First-principles data

ωB97X-D3(BJ) run on pre-reaction complex of the gas-phase ligand exchange SiH₂(OCH₃)₂ + AlH₃ → SiH₃OCH₃ + AlH₂(CH₃O), in the singlet electronic state finished: Al-O distance (bond that the reaction forms) = 1.96 Å, Al-O Mayer bond order (bond that the reaction forms) = 0.44
ωB97X-D3(BJ) run on AlH(CH₃)₂ + CH₃CH₂OH → Al(CH₃CH₂O)(CH₃)₂ + H₂ (gas-phase protonolysis) finished: Al-O distance (new bond in the first product) = 1.70 Å, Al-O Mayer bond order (new bond in the first product) = 1.14, Hirshfeld charge on the Al in the first product = 0.61 e, H-H distance (new bond in the second product) = 0.76 Å, H-H Mayer bond order (new bond in the second product) = 1.00